TiWTaC3 (space group P3m1), -1.5% biaxial strain in the (0001) plane | DFT-PBEsol | V/N 10.2 Å3/atom
antifluorite dipotassium hexabromorhenate (space group Fm-3m), +2.4% biaxial strain in the (001) plane | HSE06@PBE (remark: not the ground state) | calculated bandgap 2.44 eV
As2GaIn3Sb2 (space group P-4m2) | DFT-PBEsol | second-order elastic constant C44 30.22 GPa | νH 0.304 | empirical Vickers hardness estimate 3.426 GPa | longitudinal sound velocity vl (polycrystalline) 3.787 km/s | transverse sound velocity vt of the polycrystalline aggregate 2.010 km/s | Debye temperature from elastic wave velocities 215.6 K
Cd5HgTe6 (space group P3m1) | BLYP | harmonic average of the effective mass of holes over crystal directions 0.113 m_e